Computed values

elementary step HCOOH(ad) → HCOO(ad) + H(ad) on acac-modified Rh(211) (ligand density 1.7 nm⁻²), 1.78 nm² cell, acac: acetylacetonate by rev-vdW-DF2 (remark: this method missed its lab check on clean surfaces' barriers) → forward activation barrier from the adsorbed reactant 0.29 eV, activation energy of the reverse reaction from the separately adsorbed products 1.18 eV